Simulation summary

[r2SCAN] La3O2N (space group Fddd): volume-normalized absorption cross section of a small nanosphere in water (400–700 nm) = 47 μm²/μm³, volume-normalized absorption cross section of a small nanosphere in water (700–1350 nm) = 4.5 μm²/μm³
[r2SCAN] Li3TbBi2 (space group P-3m1, no. 164): volume-normalized absorption cross section of a small nanosphere in water (400–700 nm) = 11 μm²/μm³, volume-normalized absorption cross section of a small nanosphere in water (700–1350 nm) = 1.8 μm²/μm³
[r2SCAN] CeV2Al20 (space group Fd-3m, no. 227): volume-normalized absorption cross section of a small nanosphere in water (400–700 nm) = 12 μm²/μm³, volume-normalized absorption cross section of a small nanosphere in water (700–1350 nm) = 2.5 μm²/μm³
[r2SCAN] Y3Zn2 (space group P4/mmm, no. 123): volume-normalized absorption cross section of a small nanosphere in water (400–700 nm) = 18 μm²/μm³, volume-normalized absorption cross section of a small nanosphere in water (700–1350 nm) = 7.1 μm²/μm³
[r2SCAN+rVV10] Ba2AuZnN (space group P2_1/m, no. 11): volume-normalized absorption cross section of a small nanosphere in water (400–700 nm) = 18 μm²/μm³, volume-normalized absorption cross section of a small nanosphere in water (700–1350 nm) = 14 μm²/μm³
[r2SCAN] CuAu6In (space group P4/mmm, no. 123): volume-normalized absorption cross section of a small nanosphere in water (400–700 nm) = 26 μm²/μm³, volume-normalized absorption cross section of a small nanosphere in water (700–1350 nm) = 1.2 μm²/μm³
[r2SCAN] Ca2Zn2Ge (space group C2/m, no. 12): volume-normalized absorption cross section of a small nanosphere in water (400–700 nm) = 17 μm²/μm³, volume-normalized absorption cross section of a small nanosphere in water (700–1350 nm) = 7.0 μm²/μm³
[r2SCAN] SrIr3Ge7 (space group R-3c, no. 167): volume-normalized absorption cross section of a small nanosphere in water (400–700 nm) = 8.9 μm²/μm³, volume-normalized absorption cross section of a small nanosphere in water (700–1350 nm) = 3.5 μm²/μm³